Computed values

- N_O in amorphous In-Ga-Zn-O (In:Ga:Zn = 3:2:1), O site, originally CN = 4 with r(O–Ga) = 1.88, 1.89 Å and r(O–In) = 2.25, 2.29 Å, EC − EF = 0, w.r.t. ½N2 and ½O2: DD-PBE0 (remark: a learned potential made the glass; not checked against measurements, and a related check on crystals missed; one site in one model) ΔEf (charge +1) 5.94 eV, ΔEf (charge -1) 3.53 eV